Simulation summary

crystal & symmetry & system & method & remark & result \\
\hline
Bi on B's site beside a vacancy of N in free-standing monolayer h-BN & - & - & r2SCAN+rVV10 + spin-orbit coupling & the conduction band edge is a weakly bound state; such values missed their lab check & (0/+) defect level below the bottom of the conduction band 4.01 eV; (-/0) defect level below the bottom of the conduction band 1.91 eV \\
bilayer of BiTeI (Te-Bi-I from the bottom) on BiTeI (I-Bi-Te from the bottom) in AcB CaB stacking & - & stacking order: bottom → top, anions: uppercase & HSE06 on r2SCAN+rVV10 geometries & not checked against measurements & calculated band gap 1.67 eV \\
interstitial H near the interface of SiO2 on relaxed Si0.75Ge0.25(001) & - & 8.6-Å depth in Si$_{0.75}$Ge$_{0.25}$ relative to interface 1, 2 Si first neighbours at q = +1 versus 1 at q = -1 & HSE06 & one site in one model; a metastable level; its depth differs with its charge; this method missed its lab check & ε(0/-1) − E$_{VBM}$, Si$_{0.75}$Ge$_{0.25}$ 0.28 eV; E$_C$ − E$_t$ (0/-1, Si$_{0.75}$Ge$_{0.25}$) 0.73 eV; 0/-1 CTL referenced to the VBM of amorphous SiO$_2$ 4.45 eV; depth of the (0/-1) defect level below the conduction band edge of amorphous SiO$_2$ 3.03 eV \\
NNb & P$\bar{6}$m2 & O$_\text{i}$ migration & r2SCAN+rVV10 on rescaled r2SCAN geometries & not checked against measurements; a lower path may have been missed & 3D migration energy barrier E$_m$ without zero-point correction 4.15 eV; 3D diffusion barrier with r2SCAN zero-point correction 4.09 eV \\
a-Ga-Zn-O (cation ratio Ga:Zn = 1:1) & - & Zn atom (neighbours O at 1.85, 1.92 and 1.95 Å; nearest metal Ga at 2.64 Å; 2.34 Å from the defect) at an O vacancy (charge +2; the missing O was bonded to 1 Ga and 3 Zn; nearest metals Ga at 2.1 Å, Zn at 2.2 Å, Zn at 2.3 Å, Zn at 2.4 Å and Zn at 3.7 Å) & HSE06 ΔSCF on r2SCAN geometries & not checked against measurements; a learned potential made the glass; without the cell's charged background, about 0.2 eV higher per unit of positive charge & zinc 2p core-level binding energy minus its mean value in the film without defects 1.42 eV \\
Ti & P6$_3$/mmc & suspended (10$\bar{1}$1)-oriented film, 0.45 nm in thickness,, 4 atomic layers, Ti termination top and bottom, bulk-truncated d$_{12}$ = 0.37 Å & r2SCAN & magnetic here, unlike the bulk, perhaps spuriously & maximum atomic magnetic moment 0.94 Bohr magnetons; lowest site magnetic moment (largest moment taken as positive) -0.93 Bohr magnetons; net total of the atom-resolved magnetic moments (4-atom cell) 0.01 Bohr magnetons \\
AlAs$_4$In$_3$ & P$\bar{4}$3m & point defect Ag$_\text{i}$, ordered alloy, chemical potentials referenced to the elemental phases & HSE06 & a lower state may be missing; not checked against measurements & defect formation enthalpy with the Fermi energy at midgap 1.08 eV; energetically most favorable charge state, Fermi level halfway between VBM and CBM 1 e; defect formation energy at the valence band maximum (q = +1) 0.56 eV \\
NTa & P$\bar{6}$2m & S$_\text{i}$ migration, in its stable configuration S displaces N and occupies its site, along [001], where diffusion is fastest & r2SCAN+rVV10 + harmonic transition-state theory on rescaled r2SCAN geometries and vibrations & not checked against measurements; the small cell strains the interstitial, raising its energy; the small cell strains the saddle, raising its energy; one saddle of the network is mostly a move of host atoms, with an assumed prefactor; a lower path may have been missed; most of the impurity would be trapped at vacancies, so a measured diffusivity would be lower & log₁₀ D (D in m²/s) at 100 °C -70.7; log₁₀ D (D in m²/s) at 400 °C -42.4; log₁₀ D (D in m²/s) at 800 °C -29.3; Arrhenius activation energy E$_a$ of diffusion at 400 °C 4.69 eV; base-10 logarithm of the Arrhenius prefactor for diffusion in m²/s at 400 °C -7.3 \\
amorphous SiO$_2$ with a surface OH density of 4.1 nm⁻² & - & band of the Si-O stretch of OH bonded to Si (mixed with the bend of OH bonded to Si; motion of the slab's own bonds; the higher in wavenumber of 2 such; one mode per cell) at the reacting site after the step O-H* + SiH3(NiPr2) → O-SiH3* + HNiPr2, cell area 1.5 nm² & r2SCAN+rVV10 & one small patch, and a learned potential made the glass; the product may have lower forms & relative weight of the specified vibration in the band 55 % \\
a-In-Ga-O (cation ratio In:Ga = 1:2) & - & O atom (neighbours Ga at 1.82 Å (which has 3 O), Ga at 1.89 Å (5 O), In at 2.10 Å (6 O); 2.7 Å from the defect) at an O vacancy (charge 0; the missing O was bonded to 3 Ga; nearest metals Ga at 1.4 Å, Ga at 1.6 Å, Ga at 2.3 Å, In at 3.2 Å and In at 3.7 Å), convolved with a 1 eV broadening function, energies calibrated on the observed peak of ZnO & r2SCAN with a full core hole & such values missed their lab check; a learned potential made the glass; includes a lasting rearrangement of the glass & O K-edge absorption onset at a cross section of 0.25 Mb 532.20 eV; spectral centroid E$_c$ of the oxygen K-edge absorption in the range 528 to 548 eV 539.06 eV; energy of the 1st of 4 peaks in the oxygen K-edge X-ray absorption spectrum 533.9 eV; position of the 2nd of 4 oxygen K-edge absorption peaks 537.1 eV; energy position of peak 3 of 4 in the O K-edge absorption spectrum 539.1 eV; position of the 4th of 4 absorption peaks at the O K edge 543.1 eV \\
fcc Ir Σ3(111)[1$\bar{1}$0] symmetric tilt GB (coherent twin) with C solute & - & solute in interstitial positions, 3.12 per nm² of boundary area & r2SCAN + Landauer transport & this method missed its lab check on pure metals' clean boundaries; the solute hardly binds there; the solute's site lies off the boundary plane; may not be converged & impurity-induced excess boundary resistance (resistance × area) 0.0947 fΩ m²; ASR (area-specific resistance) 0.193 fΩ m²; mean electron reflectance 26.7 %; Landauer conductance per unit area 1.388 ×10¹⁵ S/m² \\
nitrogen substituting for oxygen near the interface of amorphous HfO$_2$ on amorphous InGaZn$_4$O$_7$ & - & at a depth of 1.7 Å in amorphous HfO$_2$ from interface 2, 3-fold coordinated by Hf & HSE06 & one site in one model; a metastable level; includes a wider rearrangement of the stack; not converged with the cell's size; its depth differs with its charge; this method missed its lab check & +2/+1 CTL referenced to the VBM of amorphous HfO$_2$ 1.65 eV; depth of the (+2/+1) defect level below the conduction band edge of amorphous HfO$_2$ 3.90 eV \\
CoSi$_2$(111) without adsorbates, its outer trilayer consisting of one Co plane between two Si planes & - & Cl atom (bonded to Mo, and to Si of the surface; one of 2 alike) of intact adsorbed MoCl5, surface coverage 0.91 nm⁻² & RPBE ΔSCF on r2SCAN+rVV10 geometries & its lab check passed, but had no case like this; at best metastable, as a reacted form is lower & Cl 2p3/2 core-level binding energy (CLBE, Fermi-level reference, aligned to one measured peak) 198.94 eV \\
Ru(0001) with 4.0×10¹⁴ O/cm² on its terrace & - & etch step *RuO3 + *O → RuO4(g) (the Ru is an adatom, and takes O from the terrace), 1.01 nm² surface cell & RPBE//r2SCAN+rVV10 & not checked against measurements; a lower path may exist; other bonds change too; the saddle may be that of another motion & overall barrier height with desorption, max(E$_j$ − E$_i$) for state j after state i 2.78 eV \\
AsGa & - & point defect W$_\text{Ga}$, M$_{tot}$ = 2 μ_B at q = +1, M$_{tot}$ = 1 μ_B at q = 0 & HSE06 & the spin is unsure; such values missed their lab check & energy released on relaxing charge state +1 from the equilibrium geometry of charge state 0 to its own 0.07 eV; Huang–Rhys factor S for relaxation in charge state +1 from the geometry of charge state 0 3.2; ħΩ (charge +1, +1/0 configuration coordinate) 20 meV; energy released on relaxing charge state 0 from the equilibrium geometry of charge state +1 to its own 0.07 eV; Huang–Rhys factor S for relaxation in charge state 0 from the geometry of charge state +1 3.2; ħΩ (charge 0, +1/0 configuration coordinate) 20 meV \\
reaction Ni(iPr-amd)2* → Ni(CH3CH(CH3)NC(CH2)NCH(CH3)CH3)(iPr-amd)* + H* on Ni/Si-terminated NiSi(111) precovered with 0.6 iPr-amd per nm² & - & 1.54 nm² cell, iPr-amd: N,N'-diisopropylacetamidinate & r2SCAN+rVV10//rev-vdW-DF2 & the same calculation in rev-vdW-DF2 missed its lab check on clean surfaces' barriers & saddle-point energy with respect to the gaseous reactant -1.41 eV \\
GaN & - & V$_\text{N}$-Mn$_\text{Ga}$ pair, M$_{tot}$ = 4 μ_B at q = +3, M$_{tot}$ = 3 μ_B at q = +2 & HISS & a lower electronic state was found; such values missed their lab check & energy released on relaxing charge state +3 from the equilibrium geometry of charge state +2 to its own 0.87 eV; Huang–Rhys factor S for relaxation in charge state +3 from the geometry of charge state +2 36; ħΩ (charge +3, +3/+2 configuration coordinate) 21 meV; energy released on relaxing charge state +2 from the equilibrium geometry of charge state +3 to its own 0.85 eV; Huang–Rhys factor S for relaxation in charge state +2 from the geometry of charge state +3 33; ħΩ (charge +2, +3/+2 configuration coordinate) 22 meV \\
ZrO$_2$, tetragonal, S.G. P42/nmc, 6.25% of cation sites occupied by Sn & - & -2% biaxial strain relative to the polar phase's (111) plane, lowest-energy orientation for this phase, one Zr$_{30}$Sn$_2$O$_{64}$ SQS cell & PBEsol & not checked against measurements; the tetragonal cell is distorted, and is tetragonal only on average & orientationally averaged ε$_∞$ 5.24 \\
Mn_Si substitutional defect at the (131) twin boundary in C54-type TiSi$_2$ & - & boundary solute density of one atom per 0.73 nm², a, b and c assigned from shortest to longest axis & RPBE & not checked against measurements & minimum segregation energy over all sites, relative to a substitutional site in bulk TiSi$_2$ (negative if bound) -0.75 eV \\
reactant complex (RC) in the gas-phase oxidative addition of H$_2$S at the Ir centre of Ir(acac)(CO), yielding IrH(acac)(SH)(CO) & - & singlet; acac: acetylacetonate & PBE0-D3(BJ)//ωB97X-D3(BJ) & not checked against measurements & ΔH(298 K) relative to separated reactants -187.5 kJ mol⁻¹ \\
MoOCl$_4$/Mo$_3$Si(110) (Si termination, CH$_3$ precoverage 5.9 nm⁻²) & - & surface cell area 1.35 nm² & RPBE//rev-vdW-DF2 & the same calculation in rev-vdW-DF2 missed its lab check on clean surfaces; the layer rearranges into a higher form than its reference, and a lower one may exist & E$_{ads}$ (negative if bound) 0.56 eV; adsorption energy penalty vs. the clean surface (positive = weaker binding) 2.20 eV \\
CMo$_2$ & Pbcn & point defect Fe$_\text{i}$ & RPBE on r2SCAN geometries & - & μ(Fe) 1.06 Bohr magnetons \\
Al(CH$_3$)$_2$Cl* + ZrBr$_4$* → Al(CH$_3$)$_2$BrCl* + ZrBr$_3$* over Al-terminated ZrAl$_3$(110) in the D0_23 structure & - & - & harmonic transition-state theory on r2SCAN+rVV10//rev-vdW-DF2 & the same calculation in rev-vdW-DF2 missed its lab check on barriers; the saddle is only one stage's, and another may be higher; a much lower path may exist; DFT didn't follow the whole path & log10 of the forward rate constant in site⁻¹ s⁻¹ at 200 °C and unit coverages -7.4; log10 of the forward rate constant in site⁻¹ s⁻¹ at 300 °C and unit coverages -3.8; log10 of the forward rate constant in site⁻¹ s⁻¹ at 400 °C and unit coverages -1.2; log₁₀(k_−1/s⁻¹), reverse step, per site with θ = 1 for each reacting adsorbate, T = 300 °C 3.6 \\
carbon substituting for oxygen together with added hydrogen near the amorphous HfO$_2$/amorphous InGaZnO$_4$ interface & - & 6.1 Å deep in a-InGaZnO$_4$, measured from interface 1 & HSE06 & one site in one model; includes a wider rearrangement of the stack; an unsure charge correction; the passivant doesn't stay bonded at the defect; its depth differs with its charge; not checked against measurements & binding energy relative to interstitial H 5.8 Å into amorphous InGaZnO$_4$, bound positive, Fermi level at the amorphous InGaZnO$_4$ valence band edge -0.39 eV; H binding energy relative to interstitial H 5.8 Å into a-InGaZnO$_4$, positive if bound, E$_F$ at midgap of a-InGaZnO$_4$ -0.39 eV; binding energy relative to interstitial H 5.8 Å into amorphous InGaZnO$_4$, bound positive, Fermi level at the amorphous InGaZnO$_4$ conduction band edge -0.39 eV \\
Sb$_2$Te$_3$ & - & Te primary knock-on atom (PKA), tetradymite-type host, struck atom bonded to 6 Sb, 140-atom supercell, 0 K, lattice from r2SCAN+rVV10, kick about 3° from [0001], 48° from a neighbour bond, straight-line path 2.4 Å from the Sb atom 2.1 Å ahead, one MD trajectory after a 10.9 eV recoil & RPBE on r2SCAN geometries & not checked against measurements & excess potential energy ΔE$_{pot}$ over the pristine lattice at the trajectory's highest-energy snapshot 8.53 eV \\
AlN & - & Zn$_\text{Al}$-Ge$_\text{Al}$ pair, charge +1, spin 1/2, about C1 symmetry, nucleus: Al with 4 N at 1.87 to 1.90 Å, 1.9 Å from the atom with the most spin, the higher in isotropic coupling's size of 2 such & PBEsol on HSE06 geometries & - & ²⁷Al quadrupolar coupling constant 4.07 MHz; net unpaired spin inside the atomic Voronoi polyhedron 0.000 electrons \\
rutile (O$_2$Ti) & - & Ga$_\text{Ti}$-Ga$_\text{Ti}$ pair, charge -1, spin 1/2, about C2 symmetry, nucleus: Ga with 6 O at 1.93 to 2.04 Å, part of the defect, 2.04 Å from the atom with the most spin, mean of 2 alike & HSE06 & this charge is never the stable one; the isotropic part lacks core polarization & isotropic hf interaction constant a of ⁶⁹Ga -53.7 MHz; anisotropic part (A∥ − a$_{iso}$)/2 of the ⁶⁹Ga hyperfine interaction -0.75 MHz \\
a-In-Zn-O (cation ratio In:Zn = 1:2) & - & Zn atom (bonded to 4 O; 3.40 Å from the defect) at an O vacancy holding one H (charge -1; as H on metal; the missing O was bonded to 3 Zn; nearest metals Zn at 1.7 Å, Zn at 1.7 Å, Zn at 2.8 Å, Zn at 3.1 Å and In at 3.1 Å) & r2SCAN & such values missed their lab check; a learned potential made the glass; it may ionize in a larger cell; metals trap two of the electrons, and in HSE06 such forms are almost never as stable as charge +1; includes a lasting rearrangement of the glass; the sign means little, as η is near 1 & ⁶⁷Zn quadrupole coupling constant (C_Q) -13.9 MHz; asymmetry parameter η of the electric field gradient tensor 0.93 \\
hydroxylated monoclinic ZrO$_2$($\bar{1}$11) surface (4.5 bridging OH/nm²) & - & O atom (bonded to C, and to Zr of the surface) of intact adsorbed tricarbonyl(1,3-cyclohexadiene)ruthenium, surface coverage 0.75 nm⁻² & HSE06 ΔSCF on r2SCAN+rVV10 geometries & not checked against measurements & core-level O 1s binding-energy shift (relative to O bonded to C in gaseous Ru(chd)(CO)3) -0.52 eV \\
aqueous cleavage of the Si-As bond of SiF3-AsH2 (a cluster model of arsenic-doped silicon) by HF & - & explicit solvation by 3 further H2O, 1 mol dm⁻³ etchant, by an associative mechanism & ωB97M-V/SMD//B3LYP-D4 & this method missed its lab check; in ωB97M-V/SMD it lies below a neighboring minimum, so is no barrier from that side & activation free energy ΔG‡ from the isolated reactants to TS1 at 25 °C (H transfer with formation of the Si-F bond) 33.9 kJ mol⁻¹ \\
the aqueous oxidation of the Si-Si bond of SiH(OSiH3)(SiH3)-SiH3 (a cluster model of silicon's native oxide) by H2SO5 & - & 3 further explicit waters, etchant at 1 mol/L, its parts already together, an alternative to the lowest path found, one-step oxidation & LC-ωPBE-D3(BJ)/SMD//B3LYP-D4 & this method missed its lab check & ΔG‡(25 °C, largest rise from reactants or any earlier minimum) 134.7 kJ mol⁻¹ \\
fcc Cu, Σ5 (310)[001] symmetric tilt GB & - & boundary-normal tension at 0 K under lateral constraint, 40-site bicrystal (narrowest 3.6 Å across), GB-to-GB distance 12 Å, 450 eV cutoff energy, strain relative to the clean cell's length & r2SCAN & not fully relaxed & radius of the largest cavity at a strain of 24%, from its centre to the nearest nucleus 3.0 Å; maximum transverse slip between neighbouring atoms at 24% strain 2.2 Å \\